{"compound": "F5Hg2Mo", "space_group": "C2/m, no. 12", "method": "r²SCAN+U", "ωp [eV]": 1.36, "rms band velocity at the Fermi level [×10⁵ m/s]": 2.52, "electrical resistivity times electron MFP [×10⁻¹⁶ Ω m²]": 96.1, "minimum plasma frequency [eV]": 0.31, "max. plasma freq. [eV]": 2.05, "ρλ along the most favorable axis [×10⁻¹⁶ Ω m²]": 59.3}
{"compound": "C2GaSbSc4", "space_group": "P-6m2, no. 187", "method": "DFT-r2SCAN", "shear modulus of elasticity [GPa]": 66.9, "Young's modulus [GPa]": 164, "ν": 0.23, "theoretical density [g/cm^3]": 4.66, "bulk modulus [GPa]": 101, "universal anisotropic index": 0.08}
{"compound": "BNaO6Si2", "space_group": "C2/c, no. 15", "method": "DFT-r2SCAN", "m* of holes at 2° from the normal to (100) [m₀]": 1.9, "hole effective mass along b [m₀]": 3.5, "hole band mass in a direction inclined at 2° to [001] [m₀]": 5.7}
{"compound": "ordered Ba1.5Ca0.5SbO3", "space_group": "P-3m1, no. 164", "method": "DFT-r2SCAN", "reflectivity (450 nm) [%]": 14, "reflectivity (550 nm) [%]": 25, "reflectivity (633 nm) [%]": 35, "reflectivity (650 nm) [%]": 36}